Sb2AsS2 [C2/m, No. 12], substitutional Al on the S site (3-fold site), Al doping level: 12.5% by BEEF-vdW → DOS within ~0.4 eV of EF 0.225 states/eV per atom
La2Cu3MnGe4 [C222], In substituting for Ge (site 1 of 3), 1 in 12 by HISS → DOS within ~0.4 eV of EF 0.220 states/eV per atom, spin polarisation near the Fermi level 18.45 %, maximum spin magnetic moment on a single atom 4.334 μ_B
Co5Hf [F-43m, No. 216], neutral Hf vacancy, periodic cell with 24 atoms by MGGAC → DOS within ~0.4 eV of EF 0.912 states/eV per atom, spin polarisation near the Fermi level -58.43 %, total spin moment per cell 33.4 μ_B, maximum spin magnetic moment on a single atom 2.050 μ_B
Zn4MnZr [F-43m, No. 216], neutral Mn antisite on the Zn site, periodic cell with 24 atoms by r2SCAN+rVV10 → DOS within ~0.4 eV of EF 0.505 states/eV per atom, spin polarisation near the Fermi level -59.09 %, total spin moment per cell 9.286 μ_B, maximum spin magnetic moment on a single atom 3.580 μ_B